Calculated properties

At the r²SCAN level, Ag2HgGeS2Te2 (#5) shows a volume of 27.5 Å³/atom.

According to MACE-MPA-0 (machine-learned potential), La3Mg4Lu (#123) (biaxial ε_∥ = +0.75%, (001) plane) has a volume of 30.0 Å³/atom.

At the PBEsol level, NaLiCoS2 (#8) shows a volume of 16.5 Å³/atom.

At the r²SCAN level, Sr3Al2In4 (#12) shows a volume of 29.2 Å³/atom.